Calculated properties

U$_{4}$Zr$_{5}$C$_{9}$(10$\bar{2}$) in C2/m by r2SCAN meta-GGA -> work function 2.90 eV
BiIn$_{3}$Te$_{4}$(100) in I4/mmm by r²SCAN+rVV10 -> work function 4.44 eV
HfSi in Cmcm, (010) surface by DFT (PBEsol) -> work function 4.52 eV
Ni$_{5}$Pd(131) in Cmmm by r2SCAN meta-GGA -> work function 4.79 eV
VMo$_{2}$Si$_{6}$(201) in Immm by r2SCAN meta-GGA -> work function 4.85 eV
beta-Mo$_{2}$N(105) by r2SCAN meta-GGA -> work function 3.83 eV; vs experimental value: Mo2N (phase not stated): work function = 5.33 eV
CaPtSn(10$\bar{1}$0) in P$\bar{6}$2m by r2SCAN meta-GGA -> work function 3.05 eV
Zn$_{7}$Ga$_{2}$(11$\bar{2}$0) in P$\bar{3}$1m by r2SCAN meta-GGA -> work function 4.26 eV
Hf5Sn3 in P63/mcm, (21-30) surface by r2SCAN meta-GGA -> work function 4.49 eV
Ni$_{4}$CoTe$_{8}$(02$\bar{2}$1) in P$\bar{3}$m1, spin polarization neglected by r2SCAN meta-GGA -> work function 4.93 eV
CaMgPd(101) in Pnma by r2SCAN meta-GGA -> work function 2.92 eV
delta′-Ti$_{2}$N(001) by r2SCAN meta-GGA -> work function 3.59 eV
MgPt4Ga in I4/mmm, (116) surface by r2SCAN meta-GGA -> work function 4.92 eV
Sc$_{11}$Te$_{12}$Se$_{6}$(001) in C2/m by r²SCAN+rVV10 -> work function 6.63 eV
ReCoAu2Al3 in Cmcm, (010) surface, no spin by r2SCAN meta-GGA -> work function 5.06 eV
ZrTaIr$_{2}$SnSb(112) in P$\bar{4}$m2 by DFT (PBEsol) -> work function 4.35 eV